formula  space group  system  theory  remark  result
Ti3InN  C2/m  (100) surface, 4.4 Å film  r2SCAN  -  DOS within ~0.2 eV of EF 0.977 states/eV per atom
InSn  P-6m2  (11-20) surface, 14.6 Å film  r2SCAN  -  DOS within ~0.2 eV of EF 0.507 states/eV per atom
tetragonal InPd7(100) surface  I4/mmm  9.8 Å film  PBEsol  -  DOS within ~0.2 eV of EF 1.310 states/eV per atom
Nb4AgSnC2  P-6m2  (11-20) surface, 6.3 Å film  LDA  -  DOS within ~0.2 eV of EF 0.677 states/eV per atom
Ti2Co  -  (001) film, about 10 Å thick ({100} on the underlying cubic axes), with V for the outermost Ti  WC  -  DOS within ~0.2 eV of EF 1.815 states/eV per atom; largest atomic spin magnetic moment 0.000 Bohr magnetons
monoclinic Co2Cu3Pt2  C2/m  -  r2SCAN  -  DOS within ~0.2 eV of EF 0.606 states/eV per atom; DOS spin polarization near EF -47.93 %; largest atomic spin magnetic moment 2.059 Bohr magnetons
trigonal LiSe2Zr(10-10) surface  P-3m1  9.6 Å film  r2SCAN+SOC  -  DOS within ~0.2 eV of EF 0.321 states/eV per atom
tetragonal ordered Zr0.75Ti0.25N(100) surface  I4/mmm  4.5 Å film  HSE06  doubtful  DOS within ~0.2 eV of EF 0.404 states/eV per atom
tetragonal Pt8W(001) surface  I4/mmm  5.8 Å film  r2SCAN+SOC  -  DOS within ~0.2 eV of EF 1.043 states/eV per atom
hexagonal BiIrY(10-10) surface  P-62m  19.7 Å film  r2SCAN+SOC  -  DOS within ~0.2 eV of EF 0.469 states/eV per atom
tetragonal Cu2GaLa2(101) surface  P4/mbm  7.0 Å film  N12  -  DOS within ~0.2 eV of EF 0.901 states/eV per atom
monoclinic MoSe4Ta  Cm  atomically thin sheet, 2 layers  rev-vdW-DF2  -  DOS within ~0.2 eV of EF 0.228 states/eV per atom
orthorhombic Ir3Mg2Zr(010) surface  Cmmm  20.1 Å film  BEEF-vdW  -  DOS within ~0.2 eV of EF 0.440 states/eV per atom
ScHf2Si2  P4/mbm  (100) surface, 3.5 Å film  HSE06  -  DOS within ~0.2 eV of EF 0.749 states/eV per atom
tetragonal ordered PdIn0.75Al0.25(110) surface  P4/mmm  6.6 Å film  PBEsol  -  DOS within ~0.2 eV of EF 0.506 states/eV per atom
orthorhombic Ag3Mg3Zn2(100) surface  Immm  5.0 Å film  HSE06  -  DOS within ~0.2 eV of EF 0.398 states/eV per atom
trigonal C4HfSi2W  P3m1  -  PBEsol  -  DOS within ~0.2 eV of EF 0.325 states/eV per atom
hexagonal Rh3Ru(10-10) surface  P63/mmc  9.3 Å film  r2SCAN  doubtful  DOS within ~0.2 eV of EF 1.661 states/eV per atom
1T-palladium diselenide  -  atomically thin sheet, 4 layers  BEEF-vdW  -  DOS within ~0.2 eV of EF 0.409 states/eV per atom
CaMg3Sr2  -  (110) slab, about 9 Å thick (on the ordered crystal's own axes), with Na for the outermost Ca  PBEsol  -  DOS within ~0.2 eV of EF 0.909 states/eV per atom
tetragonal BaPRu(101) surface  P4/nmm  7.4 Å film  PBEsol  -  DOS within ~0.2 eV of EF 0.530 states/eV per atom
tetragonal Ti3W2Zn(110) surface  P4/mmm  9.0 Å film  PBEsol  -  DOS within ~0.2 eV of EF 1.306 states/eV per atom
Ti3Fe2Al  P4/mmm  (101) surface, 11.1 Å film  PBEsol  -  DOS within ~0.2 eV of EF 0.675 states/eV per atom
tetragonal InMgPt  I4mm  -  LDA  -  DOS within ~0.2 eV of EF 0.299 states/eV per atom; mean magnitude of the group velocity on the Fermi surface 8.703 10⁵ m/s